## γ′-Cu3Al, neutral Cu antisite on the Al site, 32-atom cell
DFT-r2SCAN results
mean outward relaxation of the nearest neighbours around the defect: -0.011 Å
largest displacement magnitude among host-lattice atoms: 0.015 Å

## In4Sb3As in P-43m, neutral As antisite on the In site, 32-atom cell
DFT-PBEsol results
mean outward relaxation of the nearest neighbours around the defect: -0.041 Å
largest displacement magnitude among host-lattice atoms: 0.080 Å

## PbCdTe2 in R-3m, neutral Pb antisite on the Cd site, 28-atom cell
DFT-PBEsol results
mean outward relaxation of the nearest neighbours around the defect: 0.135 Å
largest displacement magnitude among host-lattice atoms: 0.145 Å

## GeSi4C4Sn in P3m1, neutral Ge antisite on the Si site (site 2 of 4), 30-atom cell
DFT-PBE results
mean outward relaxation of the nearest neighbours around the defect: 0.086 Å
largest displacement magnitude among host-lattice atoms: 0.091 Å

## TiCuAl in P3m1, neutral Cu-on-Ti antisite, 27-atom cell
DFT-PBE results
mean outward relaxation of the nearest neighbours around the defect: -0.015 Å
largest displacement magnitude among host-lattice atoms: 0.103 Å

## Zr2NbMoC4 in C2/m, neutral Zr antisite on the Nb site, 32-atom cell
DFT-PBE results
mean outward relaxation of the nearest neighbours around the defect: 0.040 Å
largest displacement magnitude among host-lattice atoms: 0.044 Å

## SnGe2Si3N8 in Pm, neutral Sn antisite on the Si site (site 3 of 3), 28-atom cell
DFT-PBE results
mean outward relaxation of the nearest neighbours around the defect: 0.212 Å
largest displacement magnitude among host-lattice atoms: 0.272 Å

## GeSb2Te4 in R3m, neutral Te vacancy (next to 3 Sb), 28-atom cell
rev-vdW-DF2 results
mean outward relaxation of the nearest neighbours around the defect: -0.112 Å
largest displacement magnitude among host-lattice atoms: 0.177 Å